{"compound": "KRb3Ni2O4", "space_group": "Amm2", "method": "DFT-HSE06", "maximum local spin moment [μ_B]": 1.414}
{"compound": "double perovskite Ba2LiOsO6", "method": "DFT-HSE06", "maximum local spin moment [μ_B]": 0.009}
{"compound": "TiVO4(010) surface", "space_group": "Pmn2_1, orthorhombic", "system": "d_slab = 11.1 Å", "method": "DFT-r2SCAN", "maximum local spin moment [μ_B]": 1.050}
{"compound": "VTaO4", "space_group": "I4_1md, tetragonal", "method": "LAK", "maximum local spin moment [μ_B]": 1.806}